r2SCAN predicts that rutile tin(IV) oxide (P4_2/mnm) has a compression modulus of 215 GPa. As measured, SnO2 (P42/mnm) has a bulk modulus of 205 GPa. PET-MAD-S 1.6 (machine-learned potential) predicts that Ba4AlSn3 (Pmm2) has a compression modulus of 28 GPa. PET-OMat-S (machine-learned potential) predicts that Li2Cr3SO8 (R-3m) has a compression modulus of 120 GPa. PET-MAD-S 1.6 (machine-learned potential) predicts that ordered CuS0.8Te0.2 (Cm) has a compression modulus of 85 GPa. MACE-MPA-0 (machine-learned potential) gives LaYAlScO6 (R3) a compression modulus of 122 GPa. PET-OMAD-S (machine-learned potential) predicts that TaSiC2 (P63mc) has a compression modulus of 203 GPa. PBEsol predicts that Cs2PbGeI6 (Fm-3m) has a compression modulus of 19 GPa. PET-OMAD-S (machine-learned potential) predicts that Ga6P2AsSb3 (Pmm2) (in the unit cell of In6P2AsSb3) has a compression modulus of 19 GPa. SevenNet-0 (machine-learned potential) gives TaMoN2 (P-6m2) (remark: doubtful: it relaxed to a cell whose proportions differ from the given one's by over 8%) a compression modulus of 382 GPa. r2SCAN predicts that ZrW (Cmmm) (on the lattice of ZrTa) has a compression modulus of 125 GPa. MACE-MPA-0 (machine-learned potential) gives MnPdNi6 (P4/mmm) a compression modulus of 184 GPa. PBEsol gives B2 HfCo (Pm-3m) (remark: not the ground state) a compression modulus of 166 GPa. PET-OMat-S (machine-learned potential) gives HfMoN2 (P-6m2) a compression modulus of 286 GPa. MACE-MPA-0 (machine-learned potential) predicts that SnGeO2S2 (Cmmm) has a compression modulus of 79 GPa. SevenNet-0+D3(BJ) (machine-learned potential) predicts that Lu2AsPO8 (I-4m2) has a compression modulus of 151 GPa. PET-OMat-S (machine-learned potential) predicts that CrFeO3 (R32) has a compression modulus of 193 GPa. PBEsol predicts that Ti3Co3GeSi2 (P-62m) has a compression modulus of 196 GPa. MACE-MPA-0 (machine-learned potential) predicts that Hf3WO8 (Pmmm) has a compression modulus of 268 GPa. GFN1-xTB (tight binding) predicts that In3PAs2 (Cmc2_1) has a compression modulus of 58 GPa. PBE+D3(BJ) predicts that TiSSe (P3m1) has a compression modulus of 42 GPa. r2SCAN gives NaSnSb (P63mc) a compression modulus of 26 GPa. PET-MAD-S 1.6 (machine-learned potential) gives ordered Sn0.5Si0.5C (P3m1) a compression modulus of 173 GPa. LDA gives NbPtNi (Imm2) a compression modulus of 267 GPa. PET-OMat-S (machine-learned potential) gives ordered Si0.5Ge0.5 (P3m1) a compression modulus of 72 GPa.